- 4H-SiC (P63mc), Cl on C's site next to vanadium (V, which isn't a vacancy) on Si's site, 4H polytype, charge 0, spin 1, on the quasi-cubic site of C and the quasi-cubic site of Si, about Cs symmetry, nucleus: Si with 4 C at 1.84 to 1.90 Å, 3.16 Å from the atom with the most spin, mean of 4 alike: DD-PBE0 on HSE06 geometries local spin population from Voronoi analysis 0.006 electrons
- monoclinic HfO2, rhodium on the hafnium site, charge 0, spin 1/2, about C1 symmetry, nucleus: Rh with 6 O at 1.91 to 2.17 Å, part of the defect and with the most spin: hybrid DFT (HSE06) local spin population from Voronoi analysis 0.755 electrons, s-orbital spin population in the atom's PAW sphere 0.003 electrons, p-orbital spin population in the atom's PAW sphere 0.004 electrons, atomic d spin population ρd (PAW sphere) 0.734 electrons